{"compound": "Li2CaSiO4", "space_group": "Cm", "method": "r²SCAN, of the electrons alone, at long wavelengths", "refractive index": 1.685, "birefringence δ": 0.006}
{"compound": "Cs2Sn2BrCl5", "space_group": "P21/c", "method": "r²SCAN+rVV10", "volume [Å³ per atom]": 34}
{"compound": "NbCdO3", "space_group": "I4122", "method": "r2SCAN meta-GGA", "volume [Å³ per atom]": 15}
{"compound": "potassium hydroxide (KOH)", "space_group": "Cmc21", "method": "GW (G₀W₀@r²SCAN)", "calculated energy gap [eV]": 7.3}